| crystal | symmetry | case | functional | remark | result |
|---|---|---|---|---|---|
| am-InGaZnO4 | - | In atom (neighbours O at 2.02, 2.08, 2.10, 2.10 and 2.36 Å; nearest metal Ga at 3.20 Å; 3.57 Å from the defect) at interstitial H (charge 0; as H on metal; nearest metals Zn at 1.7 Å, Zn at 1.7 Å, Ga at 3.1 Å, Ga at 3.2 Å and Zn at 3.4 Å) | r2SCAN meta-GGA | a learned potential made the glass; the structure isn't a minimum in HSE06; this form is never the stable one in HSE06 | atomic s spin population ρs in the PAW sphere -0.001 electrons; p-orbital spin population in the atom's PAW sphere -0.001 electrons; d contribution to the atomic spin moment inside the PAW sphere 0.001 electrons |
| H atom transfer from adsorbed Ti(C2H5)Br3 to the Al-terminated Al3Ti(110) surface, leaving Ti(C2H4)Br3* | - | - | rev-vdW-DF2 | this method missed its lab check | activation energy (Ea) relative to the adsorbed reactant state 1.47 eV |
| Al(acac) adsorbed on Rh(111) | - | acac: acetylacetonate | RPBE//rev-vdW-DF2 | the same calculation in rev-vdW-DF2 missed its lab check | formation energy ΔEf with respect to solid aluminum and gaseous CH4, H2O and H2 3.68 eV |
| wurtzite GaN with Lu on 16.7% of the cation sites | - | (0001) film at -2% biaxial strain, one quasi-random Ga40Lu8N48 cell, lowest unconstrained path found for polarization reversal in 48 formula units | DFT-LDA | not checked against measurements | polarization switching barrier 107.3 meV per formula unit |
| diffusion of the Cu self-interstitial along the coincidence interface of Al-terminated θ-CuAl2(001) with O-terminated α-quartz SiO2(0001) | - | matched at 3:5 surface cells, rotated by 15°, SiO2 strained by 3.5% and -0.4% | RPBE | the same calculation in r2SCAN missed its lab check; an idealized interface | migration barrier Em, [010] direction 1.01 eV; migration barrier Em, [-100] direction 1.01 eV; migration barrier along the easiest direction, referenced to bulk 0.41 eV; migration barrier in the easiest direction minus the bulk's, plus the segregation energy -0.62 eV |
| MoOCl4 adsorbed on the bare (111) facet of Ir | - | coverage 0.98 per nm², reacted: split into MoOCl3 (on Ir) and Cl (on Ir), 1 Mo-Cl bond opened | vdW-DF2 | the same calculation in r2SCAN+rVV10 missed its lab check; other products may be lower | reactive chemisorption energy, gas-phase reference (negative = exothermic) -2.07 eV |
| layered hexagonal (held flat) AlN with Zn on 4.17% of the cation sites and Hf on 4.17% of the cation sites | - | stress-free, one quasi-random Al44Zn2Hf2N48 cell | DFT-LDA | not checked against measurements | relative energy with respect to the wurtzite phase 167.8 meV per formula unit |
| aluminum nitride (AlN) | - | Al-site Hg, charge -1, atom: N with 3 Al at 1.83 to 1.84 Å and 1 Hg at 2.22 Å, 2.2 Å from the defect | HSE06 ΔSCF on r2SCAN geometries | such values missed their lab check | ΔBE(N 1s) vs. defect-free bulk -1.15 eV |
| gas-phase ion-pair formation e⁻ + Ti(NHMe)4 → Ti(NHMe)3⁺ + NHMe⁻ + e⁻ | - | - | B2GP-PLYP-D3(BJ)//ωB97X-D3(BJ) | not checked against measurements | thermochemical onset at 0 K 8.90 eV |
| MoF6* → MoF5* + F* on Si-terminated tetragonal MoSi2(112) with 16.9 preadsorbed Si atoms/nm² | - | lateral cell area: 1.24 nm² | RPBE//rev-vdW-DF2 | the layer has a lower arrangement that the search missed; the surface itself rearranges; counts from the reactant's rearranged layer; only an estimate, as no saddle converged; the clean surface's value is doubtful; further bonds break past the saddle; the top lies below the separated reactants or products | ΔΔE_TS (covered − clean, each vs. gas phase) -0.39 eV |
| loss of one H atom from adsorbed CH3OH to the Mo(110) surface, leaving CH2OH* and H*, at a fluorine precoverage of 7.1 atoms per nm² | - | lateral cell area: 1.12 nm² | harmonic transition-state theory on RPBE//rev-vdW-DF2 | the barrier may be too high, as the path starts above the reactants' lowest state; the layer rearranges into a higher form than its reference, and a lower one may exist; any barrier to entering the layer is left out | log10 γ (reaction probability per gas-phase collision with the surface, no blocking by the layer, 300 °C) -12.9 |
| gas-phase dissociative electron attachment e⁻ + GaMe3(NMe3) → GaMe2(NMe3) + CH3⁻ | - | - | PBE0-D3(BJ)//ωB97X-D3(BJ) | not checked against measurements | thermochemical onset at 0 K 3.31 eV |
| reaction Hf(HI)N* → HfN* + HI* on Hf/N-terminated HfN(100) | - | - | harmonic transition-state theory on r2SCAN+rVV10//rev-vdW-DF2 | the same calculation in rev-vdW-DF2 missed its lab check on barriers; the program warned about an electronic state; freeing the products takes more than this barrier; the saddle is mainly another motion than the bond's breaking; a reactant or product has no intact minimum | log10 of the rate constant of the forward reaction in s⁻¹ at 200 °C 8.4; log10 of the rate constant of the forward reaction in s⁻¹ at 300 °C 9.0; log10 of the rate constant of the forward reaction in s⁻¹ at 400 °C 9.5 |
| gaseous BaI2 | - | name: barium diiodide | CCSD(T)//ωB97X-D3(BJ) | not checked against measurements; probably a little low, as the bonds to iodine come out too short | E(neutral) − E(anion) with both at the neutral equilibrium geometry 1.07 eV; first VDE of the corresponding monoanion 1.18 eV |
| a 5-atom Al cluster on α-cristobalite SiO2(101) with 4.9 single silanols per nm² | - | unreacted with the surface | DFT (PBEsol) | the same calculation in r2SCAN+rVV10 missed its lab check; may include a change of the surface itself; rests on an intact structure that is metastable against reacting with the surface | energy of the heaped or upright form less the flat-lying form -0.20 eV |
| clean Cu(111) | - | bis(cyclopentadienyl)cobalt adsorbed on a full inhibitor layer of aniline (bound by aniline → C6H6N* + ½ H2; 5.4 per nm²), slab cell with a surface area of 1.48 nm² | optB88-vdW//r2SCAN+rVV10 | not checked against measurements | energy of molecular adsorption, with negative values meaning bound -0.77 eV |
| corundum (alumina) | - | interstitial Cu atom, lowest-energy state along the hop path | r2SCAN meta-GGA | the supercell may bias an open shell's anisotropy; not checked against measurements | minimum principal component of the elastic dipole tensor, charge state +2, Fermi level at the valence band maximum (positive for expansion) 6.9 eV; intermediate principal value of the elastic dipole tensor (positive = expansive) for charge state +2, Fermi level at the VBM 10.7 eV; largest elastic dipole eigenvalue at charge +2, Fermi energy at the valence-band maximum (positive if the lattice expands) 38.8 eV |
| β-Si3N4(0001) with 6.0 NH2 and 6.0 NH per nm² | - | band of the twist of NH2 bonded to Mo and Si (mixed with the wag of NH2 bonded to Mo and Si; one mode per cell) at the reacting site after the step Mo(CO)6 → Mo(CO)5* + CO, 1.5 nm² cell | r2SCAN+rVV10 | not checked against measurements; the product may have lower forms | infrared band strength per cell for out-of-plane polarisation 30 km/mol |
| H-covered Ge(001)-2×1, with one As atom as the first atom's partner in its dimer | - | reaction H* + H* → H2(g) (recombinative desorption) at neighbouring atoms of two dimers in one row (Ge-H and Ge-H), no As–H bond, A = 2.56 nm² | transition-state theory on rev-vdW-DF2//r2SCAN+rVV10 | r2SCAN+rVV10 missed its lab check on barriers | log10 k (k in s⁻¹) at 300 °C 2.0; log10 k (k in s⁻¹) at 400 °C 3.7; log10 k (k in s⁻¹) at 500 °C 4.9 |
| aluminum (Al) | Fm-3m, no. 225 | exchange of a solute Zn atom with a neighboring Al vacancy, jump distance 2.83 Å, fractional displacement (0, 0.5, 0.5) | r2SCAN meta-GGA | not checked against measurements | migration barrier 0.43 eV |
| process TeF4(g) + e⁻ → TeF3(g) + F⁺(g) + 2e⁻ | - | - | r2SCAN-D4//ωB97X-D3(BJ) | not checked against measurements | thermochemical onset at 0 K 21.90 eV |
| H atom transfer from adsorbed SiH2Br to the Si-terminated Mo3Si(110) surface, leaving SiHBr* | - | - | harmonic transition-state theory on optB88-vdW//rev-vdW-DF2 | the same calculation in rev-vdW-DF2 missed its lab check on barriers | log10 of the rate constant of the forward reaction in s⁻¹ at 200 °C 9.2; log10 of the rate constant of the forward reaction in s⁻¹ at 300 °C 9.9; log10 of the rate constant of the forward reaction in s⁻¹ at 400 °C 10.4; log10 of the reverse rate coefficient in s⁻¹ per surface site at 300 °C, for unit coverages of the reacting species 11.8 |
| freestanding anatase (I41/amd) TiO2 (101) slab with 4 cation layers | - | uncapped, biaxial strain: +2% | one-shot HSE06 on r2SCAN+rVV10 orbitals and geometries | not checked against measurements; one-shot gaps come out too wide in this compound; the k-mesh can miss a band edge | Eea averaged over the two sides 4.24 eV; calculated band gap (counting any surface states) 4.21 eV |
| the reaction Al(C2H5)Br2* → AlBr2* + C2H5* on Al-terminated Al3Ta(110) | - | - | RPBE//rev-vdW-DF2 | the saddle is mainly another motion than the bond's breaking | activation energy (Ea) relative to the adsorbed reactant state 0.70 eV; transition-state level on the energy profile, with the gas-phase reactant as zero -0.47 eV |
| Pca2_1 ZrO2 (100) slab in vacuum (6 cation layers) | - | clean slab at -3% equibiaxial strain, polar axis along [001] | one-shot HSE06 on r2SCAN+rVV10 orbitals and geometries | not checked against measurements | surface energy γ (mean of both faces, relative to the equally strained crystal) 1.42 J/m2; energy difference ΔE relative to the undeformed monoclinic (P21/c) bulk crystal 497.3 meV per cation; parent-crystal energy at the film's strain, referenced to the bulk monoclinic P21/c phase at zero strain 140.7 meV per cation |
| 2H-MoSe2 (P63/mmc) substitutionally doped with tantalum to 5.0×10²⁰ cm⁻³ (3.12% of the molybdenum sites) | - | neutral dopants periodically arranged in the layered bulk, cell fixed to the undoped r2SCAN+rVV10 one, spin-orbit interaction omitted | LAK on r2SCAN+rVV10 geometries | the same calculation in HSE06 missed its lab check | calculated Eg(doped) − Eg(undoped), taken between host-like band edges -0.030 eV |
| Co_4/c-TaN(100) (clean surface, distorted cubic substrate) | - | lowest-energy structure lying parallel to the surface | DFT (PBEsol) | a soft, vacancy-free slab, unlike the real crystal; the flat form isn't level | shortest Co-Co bond length in the cluster 2.22 angstrom; shortest interatomic distance to N in the surface 1.80 angstrom; net Bader charge of the cluster -0.46 e; Σm_Hirshfeld over the cluster atoms (spin only) 3.6 Bohr magnetons; cluster/support interaction energy with the isolated cluster kept at its adsorbed geometry (positive for attraction) 8.86 eV |
| gaseous GaMe2(acac)⁺ | - | doublet, cation of: (acetylacetonato)dimethylgallium | ωB97X-D3(BJ) | - | zero point energy (ZPE) 5.015 eV |
| aqueous cleavage of the Si-O bond of Si(OH)2(O⁻)-OSiH3 (a cluster model of SiO2 in an alkali) by HF | - | 3 added explicit waters, c(etchant) = 1 mol/L, along the associative path | ωB97M-V/C-PCM//B3LYP-D4 | this method missed its lab check | Gibbs free energy of activation ΔG‡ at 25 °C for the greatest climb from the reactants or any previously reached minimum 48.4 kJ/mol; log10 of the Eyring rate constant per bond (s⁻¹) at 25 °C and 1 M etchant 4.3 |
| a-Ta2O5 with a surface OH coverage of 4.7 per nm² | - | H2O adsorbed on a full inhibitor layer of bis(dimethylamino)dimethylsilane (bound by SiMe2(NMe2)2 + H* → SiC4H12N* + C2H7N; 3.1 per nm²), slab cell with a surface area of 1.27 nm² | optB88-vdW//r2SCAN+rVV10 | r2SCAN+rVV10 missed its lab check on layers' densities and losses; one patch of a glass that a learned potential made; the slab has a lower form | energy of molecular adsorption, with negative values meaning bound -0.65 eV |
| C on Si's site near the interface of nitrided SiO2 on 4H-SiC(11-20) | - | 4-fold C-coordinated site in 4H-SiC, 3.7 Å away from interface 2 | TASK | one site in one model; one charge is only metastable; the same calculation in HSE06 missed its lab check | Et − Ev (+1/0), 4H-SiC -0.26 eV; Et − Ev (-1/-2), 4H-SiC 3.12 eV |
| P21/c monoclinic phase of Hf0.5Zr0.5O2 with Bi dopants at 18.8% of cation sites and charge-neutralizing O vacancies at 4.69% of sites | - | zero external stress, random alloy modelled by one Hf13Zr13Bi6O61 SQS | r2SCAN meta-GGA | not checked against measurements | shortest pseudocubic lattice parameter 5.215 angstrom; second-longest pseudocubic lattice parameter 5.247 angstrom; largest pseudocubic lattice parameter 5.424 angstrom |